DFT results

* nickel hexachlorostannate in P-31c: r²SCAN+U+rVV10 principal component of the electric field gradient at the chlorine site 14.5 ×10²¹ V/m², asymmetry parameter of the electric field gradient at Cl 0.96, Cl quadrupolar coupling constant CQ (absolute value) 28.6 MHz, maximum chlorine nuclear quadrupole resonance (NQR) frequency 16.3 MHz
* RhZr5 in P4/mmm: DFT (r2SCAN) volume 21.3 Å^3/atom
* Br6Fr2Th in Fm-3m: r²SCAN+rVV10 6d-projected electron count per Th site in the occupied bands 2.2, 5f-projected electron count per Th site in the occupied bands 0.6, occupied Th 5f band centre relative to the VBM -0.63 eV, 4p-projected electron count per Br site in the occupied bands 5.4, occupied Br 4p band centre relative to the VBM -1.01 eV
* Li3GeF7 in Cm: DFT (r2SCAN) 4s-projected electron count per Ge site in the occupied bands 0.5, occupied Ge 4s band centre relative to the VBM -7.36 eV, 4p-projected electron count per Ge site in the occupied bands 0.7, occupied Ge 4p band centre relative to the VBM -4.63 eV, 2p-projected electron count per F site in the occupied bands 5.7, occupied F 2p band centre relative to the VBM -2.24 eV
* HgRb2STe in P21/m: r²SCAN+rVV10 avg. Bader charge (Rb) 0.80 e, avg. Bader charge (Hg) 0.15 e, avg. Bader charge (Te) -0.70 e, avg. Bader charge (S) -1.05 e
* SeSn2Te2 in R-3m: r²SCAN+rVV10 average interband dielectric loss factor ε″ over the 800–2500 nm band 18
* Ir2NbSb2Sc in Pmn21: DFT (r2SCAN) formation energy relative to the convex hull 0.0 meV per atom, cohesive energy 5.88 eV per atom, mass density 10.42 g/cm3, ΔEf with SOC -0.904 eV per atom
* ClFYb in P4/nmm: DFT (r2SCAN) me* in the ab plane 0.51 mₑ, electron mass parallel to the c-axis 0.97 mₑ
* Au2In5Y4 in P2/m: DFT (r2SCAN) shear elastic modulus 34.5 GPa, Young's modulus E 88.6 GPa, ν 0.28, mass density 8.02 g/cm3, bulk modulus 65.4 GPa, universal anisotropy index A^U 0.86
* GaPd8Pt2 in C2/m: DFT (r2SCAN) ratio of absorption cross-section to particle volume for a small sphere suspended in water at wavelengths of 400 to 700 nm 15 μm²/μm³, ratio of absorption cross-section to particle volume for a small sphere suspended in water at wavelengths of 700 to 1350 nm 2.7 μm²/μm³
* CSi3Tm5 in P63/mcm: DFT (r2SCAN) ρλ figure of merit along the worst transport axis 52.3 ×10⁻¹⁶ Ω m²
* SrY5Mg6 in Immm: DFT (r2SCAN) ρλ figure of merit along the worst transport axis 21.5 ×10⁻¹⁶ Ω m², transport spin polarization Pt 3 %
* Rb6Be8O11 in P-1: r²SCAN + spin-orbit coupling valence-band spin splitting 0.00 meV, valence-band spin-splitting constant 0.00 eV Å, conduction-band spin splitting 0.00 meV, spin-splitting strength α in the conduction band 0.00 eV Å
* Zr2Ir2Ge in C2/c: DFT (r2SCAN) CIELAB lightness L* 76, color coordinate a* 2, CIE b* 1, chroma (C*ab) 2
* CuFeF6 in Fm-3m: r²SCAN+U avg. Bader charge (Cu) 1.82 e, avg. Bader charge (Fe) 2.21 e, avg. Bader charge (F) -0.67 e
* C3N2Ti8 in C2/m: DFT (r2SCAN) average interband dielectric loss factor ε″ over the 800–2500 nm band 31